DFT results

Crystal	Symmetry	Case	Theory	Remark	Result
Al-substituted SiGe (F-43m, 3.7% Al occupancy on the Ge site, 8.7×10²⁰ cm⁻³)	-	ordered alloy, neutral dopants in a periodic supercell, undoped r2SCAN lattice parameters, without SOC	r²SCAN	not checked against measurements	number of free holes per dopant 1
SiClF surface species on a NiSi2(111) slab with silicon termination	-	-	rev-vdW-DF2	-	shortest bond from adsorbate Si to surface Si 2.43 Å; F-Si bond length within the adsorbate 1.62 Å; Si-Cl bond length within the adsorbate 2.08 Å
two-atom system of uncharged Ga and In in free space	-	lowest electronic state found, head-on collision, vs. center-of-mass energy	scalar-relativistic CCSD(T)	not checked against measurements	distance of closest approach (at 1 eV) 2.005 Å; distance of closest approach (at 3 eV) 1.863 Å; distance of closest approach (at 10 eV) 1.631 Å; distance of closest approach (at 30 eV) 1.383 Å; distance of closest approach (at 100 eV) 1.116 Å; distance of closest approach (at 300 eV) 0.884 Å
wurtzite GaN	P63mc	As on N's site, charge +1, 1 unpaired electron	HSE06	rough, as its electronic state depends on the k-points	on-site force constant of As (softest direction) 12.9 eV/Å²; on-site force constant of As (intermediate direction) 17.6 eV/Å²; on-site force constant of As (stiffest direction) 20.6 eV/Å²
O vacancy filled by one H in amorphous In2O3	-	mean over 13 sites with 4 In around the site, Fermi level at the conduction band minimum, against ½O2 and ½H2	HSE06	a learned potential made the glass; not checked against measurements	formation energy (charge +1) 2.50 eV
m-HfO2	-	nitrogen-hydrogen pair (N_i–H_i), charge 0, C1 symmetry, local vibrational mode: the 4th highest of 4, mainly a stretch of O-N	r²SCAN	-	share of the mode's kinetic energy (on the defect's N) 0.50; share of the mode's kinetic energy (on an O 1.48 Å from the defect's N) 0.47
P-decorated Σ5(001) twist GB in fcc-Rh	-	GB solute coverage = 1.38 atoms nm⁻²	RPBE	the same calculation in r2SCAN missed its lab check	segregation energy from its most stable site in bulk Rh (negative if bound) (most stable site) -1.29 eV
adsorbed O2 on Si/Ti-terminated Ti5Si3(0001)	-	-	RPBE//rev-vdW-DF2	the same calculation in rev-vdW-DF2 missed its lab check on binding energies; its magnetic state may differ from rev-vdW-DF2's; the program warned about an electronic state; some starts fell apart, so it may be short-lived	harmonic free energy of adsorption at 10 Pa (200 °C) -0.61 eV; harmonic free energy of adsorption at 10 Pa (300 °C) -0.37 eV; harmonic free energy of adsorption at 10 Pa (400 °C) -0.12 eV
2H-MoS2	P63/mmc	F on S's site, 2H polytype, at the measured lattice, charge +1, atom: S with 3 Mo at 2.38 to 2.41 Å, 4.2 Å from the defect	PBEsol ΔSCF on r²SCAN geometries	such values missed their lab check, which had only other elements	core-level S 2p binding-energy shift (relative to the perfect crystal) 0.48 eV
H* on Al-terminated Al3Ta(110) (* = surface-bound atom)	-	-	RPBE//rev-vdW-DF2	the same calculation in rev-vdW-DF2 missed its lab check	formation energy (against H2(g)) 0.14 eV
dried a-SiO2 with strained, exposed Si atoms and 1.4 free OH groups per nm²	-	Co atom (in C7H5CoO2; bonded to 7 C, and to Si of the surface) of reacted CoCp(CO)2 (inserted into a surface Si-O bond), coverage 0.69 × 10¹⁴ cm⁻²	r²SCAN+rVV10	one small patch, and a learned potential made the glass; the surface is metastable, as it has a lower form; other products may be lower	shortest bond length Co-C 1.71 Å; longest bond length Co-C 2.11 Å; bond length Co-Si (to the surface) 2.22 Å; height above the adsorbate-free surface's top heavy atom 0.5 Å
InGaZnO4 in a low-density amorphous state at 5.24 g/cm³	-	Zn atom (bonded to 4 O; 3.09 Å from the defect) at an O vacancy holding one H (charge -1; as H on metal; the missing O was bonded to 2 Ga and 1 Zn; nearest metals Ga at 1.8 Å, Zn at 2.0 Å, Ga at 2.8 Å, Zn at 3.1 Å and Zn at 3.6 Å)	HSE06 on r²SCAN geometries	such values missed their lab check; a learned potential made the glass; it may ionize in a larger cell; metals trap two of the electrons, and in HSE06 such forms are almost never as stable as charge +1	quadrupole coupling C_Q of ⁶⁷Zn 38.6 MHz
B1 MgO	-	cadmium substituting for magnesium (CdMg), lowest-energy configuration for each charge state	HSE06	not checked against measurements	transition level above valence band (+1/0) 0.30 eV; pressure coefficient of the transition level's height above the valence band (+1/0) 3 meV/GPa; pressure coefficient of the transition level's depth below the conduction band (+1/0) 62 meV/GPa
clean Si0.75Ge0.25(001)-2×1, strained to the lattice of Si (−1.0%)	-	reaction SiH2Cl2(g) → SiHCl2* + H* (dissociative adsorption; SiHCl2 goes to the Ge atom and H to the Si atom) at the two atoms of one dimer (bare Si and bare Ge), 2.36 nm² cell	HSE06-D3(BJ)//r²SCAN+rVV10	r2SCAN+rVV10 missed its lab check on barriers; one random arrangement of the alloy	activation barrier (from the adsorbed state) 0.49 eV; transition-state energy (relative to the separated reactants) -0.15 eV; reverse barrier 2.10 eV; overall barrier (largest rise from any state to a later one) 0.49 eV
gaseous InH2Br	-	name: bromodihydridoindium	ωB97M-V//ωB97X-D3(BJ)	not checked against measurements	vertical ionization energy 10.14 eV; adiabatic ionization energy 9.69 eV; vertical electron affinity 0.43 eV; adiabatic electron affinity 1.10 eV; anion vertical detachment energy 1.99 eV
Ir(111) (clean surface)	-	C atom (bonded to 2 H and 2 C; one of 2 alike) of intact adsorbed (1,3-cyclohexadiene)(methylcyclopentadienyl)iridium, coverage 0.98 × 10¹⁴ cm⁻²	r²SCAN+rVV10	partly dissociated, with a bond stretched by over 18%	shortest bond length C-H 1.09 Å; longest bond length C-H 1.10 Å; shortest bond length C-C 1.51 Å; longest bond length C-C 1.54 Å; height above the adsorbate-free surface's top heavy atom 5.2 Å